ZrCp(NMe2)3 adsorbed on W(110), with half a layer of O in threefold hollows (2×1), coverage 0.88 per nm², reacted: split into ZrC9H17N2 (on O) and C2H6N (on W), 1 Zr-N and 1 C-H bonds opened and 1 N-H bond formed; vdW-DF2 (remark: not checked against measurements; other products may be lower); reaction energy for chemisorption from the gas, with reaction at the surface (negative = exothermic): -1.57 eV
adsorbed ClF3 on a bare monoclinic HfO2 (001) surface, coverage 0.95 per nm², reacted: split into FCl (on O) and 2 × F (on Hf), 2 Cl-F bonds opened; r2SCAN+rVV10 (remark: not checked against measurements; the surface is metastable, as it has a lower form); reaction energy for chemisorption from the gas, with reaction at the surface (negative = exothermic): -5.56 eV
hexafluoroacetylacetone (enol) adsorbed on Ge(100)-(2×1), with one OH and one H on each dimer, and every OH on the same side of the row, coverage 0.78 per nm², reacted: C5H3O3F6 (with OH from the surface, on Ge); RPBE-D3//r2SCAN+rVV10 (remark: not checked against measurements; other products may be lower); reaction energy for chemisorption from the gas, with reaction at the surface (negative = exothermic): -0.39 eV
OH adsorbed on α-cristobalite SiO2(101) with 4.9 OCH3 per nm², coverage 0.61 per nm², reacted: OH2 (with H from the surface, unbound); ωB97M-V//r2SCAN+rVV10 (remark: not checked against measurements; other products may be lower); reaction energy for chemisorption from the gas, with reaction at the surface (negative = exothermic): -1.23 eV
HBr on the GaN(0001) surface with three F atoms per four top-layer Ga, coverage 0.95 per nm², reacted: split into Br (on Ga) and H (on F), 1 Br-H bond opened; HSE06-D3//r2SCAN+rVV10 (remark: not checked against measurements; the slab has an unscreened polarization field); reaction energy for chemisorption from the gas, with reaction at the surface (negative = exothermic): -1.94 eV
Hf(NMe2)4 adsorbed on bare WC(0001), ending in W, coverage 1.14 per nm², reacted: split into HfC8H23N4 (on W) and H (on W), 1 C-H bond opened; r2SCAN+rVV10 (remark: this method missed its lab check; other products may be lower); reaction energy for chemisorption from the gas, with reaction at the surface (negative = exothermic): -5.47 eV
O3 on (2×2)-reconstructed GaAs(100) terminated in As–S bonded pairs, coverage 0.78 per nm², reacted: split into 3 × O (on As and Ga), 2 O-O bonds opened; r2SCAN+rVV10 (remark: not checked against measurements; other products may be lower); reaction energy for chemisorption from the gas, with reaction at the surface (negative = exothermic): -7.68 eV
GeH4 on bare wurtzite-structured ZnO(10-10), coverage 0.75 per nm², reacted: split into GeH3 (on O) and H (on Zn), 1 Ge-H bond opened; RPBE-D3//r2SCAN+rVV10 (remark: not checked against measurements; other products may be lower); reaction energy for chemisorption from the gas, with reaction at the surface (negative = exothermic): -0.96 eV
SiF4(ads) on clean Ti(0001), coverage 0.84 per nm², reacted: split into SiF3 (on Ti) and F (on Ti), 1 Si-F bond opened; r2SCAN+rVV10 (remark: this method missed its lab check; the slab's magnetism is unchecked; the slab's magnetism is probably much exaggerated; other products may be lower); reaction energy for chemisorption from the gas, with reaction at the surface (negative = exothermic): -2.95 eV
adsorbed H2Se on a bare monoclinic ZrO2 (-111) surface, coverage 0.75 per nm², reacted: split into SeH (on Zr) and H (on O), 1 Se-H bond opened; RPBE-D3//r2SCAN+rVV10 (remark: not checked against measurements; other products may be lower); reaction energy for chemisorption from the gas, with reaction at the surface (negative = exothermic): -1.28 eV
NF3 adsorbed on a freestanding MoS2 monolayer with one S vacancy per 16 top-layer S sites, coverage 0.72 per nm², reacted: split into NF2 (unbound) and F (on Mo), 1 F-N bond opened; RPBE-D3//r2SCAN+rVV10 (remark: not checked against measurements; other products may be lower); reaction energy for chemisorption from the gas, with reaction at the surface (negative = exothermic): -1.49 eV
CF2 adsorbed on hydroxylated MgO(111), with 13.1 bridging OH per nm², coverage 1.09 per nm², reacted: split into CHOF (with OH from the surface, unbound) and F (on Mg), 1 C-F bond opened; r2SCAN+rVV10 (remark: not checked against measurements; other products may be lower); reaction energy for chemisorption from the gas, with reaction at the surface (negative = exothermic): -2.44 eV